crystal	space group	case	method	remark	surface energy [J/m2]
(100)-oriented PaS surface	Fm-3m	-	DFT (r2SCAN)	-	1.01
(113)-oriented ReRuOs surface	Ama2	-	DFT (r2SCAN)	-	3.54
(213)-oriented Pd2AgHg surface	I4/mmm	-	DFT (PBEsol)	-	1.37
(10-14)-oriented rhombohedral perovskite LaCoO3 surface	-	no spin	DFT (r2SCAN)	-	1.48
(310)-oriented IrTe3 surface	Im-3	-	r2SCAN+rVV10	-	0.16
SrSi4O9	P-6c2	(10-11) surface	DFT (r2SCAN)	perhaps lowered by a distortion	1.37
ZnAl5As6	P31m	(0001) surface	DFT (r2SCAN)	-	0.92
(11-2)-oriented ordered PtSe0.25S0.75 surface	P2	-	DFT (r2SCAN)	-	1.04
(0001)-oriented Sc4CO3 surface	R-3m	-	DFT (r2SCAN)	-	1.33
CsPbF3	P4mm	(100) surface	r2SCAN+rVV10	-	0.23
BeGaAsTe	Pna21	(010) surface	r2SCAN+rVV10	-	0.63
(11-1)-oriented AgCuGa2Te2Se2 surface	C2	-	r2SCAN+rVV10	-	0.50
SrSiO3	Pm-3m	(210) surface	DFT (r2SCAN)	-	0.59
(001)-oriented KCaAu10 surface	Pmmm	-	DFT (r2SCAN)	-	0.69
(101)-oriented ScMnCo4Al2 surface	I41/amd	-	DFT (r2SCAN)	-	2.30
(110)-oriented ZnIn2GeN4 surface	I-4	-	r2SCAN+rVV10	-	2.64